Calculated properties

HSE06+D3(BJ) run on C2H3AuClN (P2_1/m, no. 11), external pressure of 2 GPa finished: calculated band gap = 4.08 eV
MACE-MPA-0 (machine-learned potential) run on Co1 Ge1 Pt1 Si3 (R3m, no. 160) finished: bulk modulus = 156 GPa
MACE-MPA-0 (machine-learned potential) run on Al1 La1 Mn1 (Imma, no. 74) finished: GH = 31.72 GPa, isotropic Young's modulus in the Voigt–Reuss–Hill (VRH) scheme = 82.52 GPa, polycrystalline Poisson's ratio ν (Hill average) = 0.301, vL (polycrystal) = 4.365 km s⁻¹, vt (polycrystal) = 2.330 km s⁻¹, ΘD (elastic) = 281.2 K
r2SCAN0 run on Mg1 Pb1 Se4 Sn2 (P2/m, no. 10), +1.8% shear, axes [100] and [010] finished: calculated band gap = 0.30 eV
MS2 run on Bi1 Cu1 Li2 S4 (I-42m, no. 121) (remark: doubtful: the gap is so narrow that the bands may be crossed or inverted) finished: calculated band gap = 0.11 eV
r2SCAN+D3(BJ) run on C16H4I4Sb4 (P-1, no. 2), external pressure of 1.5 GPa finished: density of states within about 0.4 eV of the Fermi energy = 0.057 states/eV per atom
r2SCAN+D3(BJ) run on S2 Se4 Ti1 W2 (P3m1, no. 156) finished: enthalpy of formation = -0.87 eV/atom
mTASK run on Li2 Pb1 Si1 (F-43m, no. 216) finished: density of states within about 0.2 eV of the Fermi energy = 0.217 states/eV per atom, average electron speed at the Fermi level = 5.641 10⁵ m/s
PET-OMat-S (machine-learned potential) run on Cu6 In2 Sb1 Sn1 (P-6m2, no. 187) finished: average volume per atom = 17.7 Å³ per atom
HSE06 run on Hf1 Lu2 O6 Sr1 (R-3, no. 148), biaxially strained by +1% in the (0001) plane finished: a-axis length = 5.929 Å, c = 14.96 Å, theoretical density = 7.788 g/cc, mean distance to the closest neighbouring atom = 2.159 Å, smallest first-neighbour distance of strontium = 2.534 Å, d_max from Sr to its first coordination shell = 2.534 Å
PBEsol run on Ag1 Cu1 Hg1 Se4 Sn1 (Aem2, no. 39) finished: enthalpy of formation = -0.18 eV/atom
PBEsol run on Ag1 Al4 Ni3 (P4/mmm, no. 123) (remark: without LO-TO splitting) finished: highest optical phonon frequency at Γ = 383 cm^-1